First-principles data

Li2AgAs in F-43m | r2SCAN+rVV10 | ΔHf: -0.51 eV/atom
Heusler TbAu2In | r²SCAN | ΔHf: -0.80 eV/atom
monoclinic MgBe5P4 in P2/m | r²SCAN | ΔHf: -0.44 eV/atom
PtGe2 in Fm-3m | r²SCAN | ΔHf: -0.27 eV/atom
monoclinic Cr2O3F in P21 | r2SCAN+U | ΔHf: -2.37 eV/atom
tetragonal Ni8As in I4/mmm, nonmagnetic calculation | GGA-PBE | ΔHf: -0.05 eV/atom
orthorhombic Na2SrO2 in Fdd2 | r2SCANh | ΔHf: -1.86 eV/atom
anti-K2NiF4-type Sr4P2O | GGA-PBE | ΔHf: -1.56 eV/atom
HfMnB4 in Pbam | r²SCAN | ΔHf: -0.68 eV/atom
orthorhombic LaAgAu in Pnma | GGA-PBEsol | ΔHf: -0.57 eV/atom
rhombohedral SrCdHf2O6 in R3 | r²SCAN | ΔHf: -3.18 eV/atom
Mn2FeF6 in C2/m | r2SCAN+U | ΔHf: -2.79 eV/atom